| Crystal | Symmetry | Case | Theory | Remark | Ionization energy [eV] |
|---|---|---|---|---|---|
| In₇Te₁₀(101̄1) surface | R32, rhombohedral | top layer InTe₀.₅ (out of In₂Te₂), then InTe₂, In, Te, In, 2 Te, In, In, Te, Te, Te, Te, Te, In, In, 2 Te, In, Te, In, InTe₂, In₂Te₂ and Te, from the bulk band edges | HSE06 | - | 5.42 |
| Hf₃Ni₄Sb₄(101) surface | I4̄2m, tetragonal | top layer Ni, then HfSb and Ni, from the bulk band edges | HSE06 | - | 4.51 |
| Na₅MnO₄(100) surface | Pmn2₁, orthorhombic | top layer NaMnO₂, then Na, from the bulk band edges | HSE06 | - | 4.51 |
| Sr₃O₂(AsO₄) | Cmc2₁, orthorhombic | (010) facet, top layer 2 O, then O, As and 2 Sr, from the bulk band edges | HSE06 | - | 6.29 |
| LiGaSiO₄(010) surface | Pna2₁, orthorhombic | top layer Li (out of LiGa), then O, SiO₂, O, Ga (out of LiGa) and LiGa, from the bulk band edges | r2SCAN | - | 7.69 |
| La₂MoO₆(101) surface | I4̄2m, tetragonal | top layer La, then O, from the bulk band edges | HSE06 | - | 6.68 |
| IrSiTe(001) surface | P2₁/c, monoclinic | top layer Te, then Si, from the bulk band edges | r2SCAN | - | 5.26 |
| C₁₃H₁₄Cl₂N₂Pb(001) surface | P2₁/m, monoclinic | top layer 2 H, then 2 H and Cl, from the bulk band edges | r2SCAN+rVV10 | - | 5.62 |
| NdCuW2O8 | P-1 | (-111) surface, ending in O over O and O, from the bulk band edges | HSE06 | 4f levels left out | 6.10 |
| ordered CdSiAs₀.₅P₁.₅(111̄) surface | C2, monoclinic | top layer P, then CdSi, from the bulk band edges | r2SCAN | - | 5.42 |
| YIrO₄(101̄) surface | P2₁/c, monoclinic | top layer half a plane of O, then half a plane of O and O, from the bulk band edges | r2SCAN | - | 5.68 |
| GaVO3 | P63/mmc | (10-10) surface, ending in GaO2 over V2O2, from the bulk band edges | HSE06 | - | 5.64 |
| dicalcium hexaborate(001) surface | P2₁/c, monoclinic | top layer BO (out of BO₂), then B, O (out of BO₂), O, BO, BO, CaO₂, 2 O, BO, Ca, BO, BO, Ca, BO, 2 O, CaO₂, BO, BO, O and BO₂, from the bulk band edges | HSE06 | - | 8.66 |
| Sr₃Al₂As₄(110) surface | C2/c, monoclinic | top layer AlAs, then Sr, from the bulk band edges | r2SCAN+rVV10 | - | 3.79 |
| Mg2Si2As3P | C2 | (100) surface, ending in half a plane of As over MgSi, from the bulk band edges | HSE06 | - | 5.82 |
| Y4Hf3O12 | P-1 | (01-1) surface, ending in O over O, O, O and O, from the bulk band edges | HSE06 | - | 7.23 |
| ZnS2 | Pa-3 | (210) surface, ending in half a plane of Zn over S, from the bulk band edges | HSE06 | - | 5.94 |
| CuZn₂AlSe₄(110) surface | I4̄2m, tetragonal | top layer CuAlSe₂, then Zn₂Se₂, from the bulk band edges | HSE06 | - | 5.95 |
| enargite-type copper selenophosphate(100) surface | - | top layer half a plane of Cu₂Se₂, then CuPSe₂, from the bulk band edges | r2SCAN | - | 5.42 |
| MgSn₂O₃(001) surface | Pnma, orthorhombic | top layer O, then MgSn, from the bulk band edges | r2SCAN | - | 4.38 |
| C₁₈H₆Ca₃O₁₂(011̄5) surface | R3̄, rhombohedral | top layer O (out of CO₃), then CO₂ (out of CO₃), H and HC₃O, from the bulk band edges | r2SCAN+rVV10 | - | 7.39 |
| ordered CdTe₀.₂S₀.₈(011̄20) surface | R3m, rhombohedral | top layer Cd₅TeS₄, then Cd₅TeS₄, from the bulk band edges | r2SCAN+rVV10 | - | 5.00 |
| CaZn(CO3)2 | R-3 | (10-14) surface, ending in O over O and C, from the bulk band edges | r2SCAN | - | 6.77 |
| AgCd₂AlS₄(110) surface | I4̄2m, tetragonal | top layer AgAlS₂, then S, from the bulk band edges | r2SCAN | - | 6.21 |
| Ba2SrIn2O6 | I4/mmm | (001) surface, ending in O over Ba, from the bulk band edges | HSE06 | - | 4.71 |
| La₃Gd₅O₁₂(101) surface | I2₁2₁2₁, orthorhombic | top layer GdO, then O and Gd₂O₂, from the bulk band edges | r2SCAN | - | 4.81 |
| Sr₃CoRuO₆(110) surface | C2/c, monoclinic | top layer O, then Co, from the bulk band edges | r2SCAN+U | - | 3.18 |
| ordered Mg₀.₄Cd₀.₂Zn₀.₄Se(100) surface | Imm2, orthorhombic | top layer Mg₂CdZn₂Se₅, then Mg₂CdZn₂Se₅, from the bulk band edges | HSE06 | - | 6.23 |
| AgMg₂GaTe₄(001) surface | I4̄2m, tetragonal | top layer half a plane of Mg, then 2 Te, from the bulk band edges | r2SCAN+rVV10 | - | 6.35 |
| rubidium hexachlorostannate(IV) | Fm3̄m, cubic | (111) facet, top layer RbCl₃, then Sn, from the bulk band edges | r2SCAN+rVV10 | - | 7.14 |
| Sn₅Se₄(001) surface | P2₁/c, monoclinic | top layer Sn, then Se, from the bulk band edges | HSE06 | - | 4.86 |
| thulium pentaphosphide(010) surface | P2₁/m, monoclinic | top layer P, then P and P, from the bulk band edges | r2SCAN | 4f levels left out | 5.43 |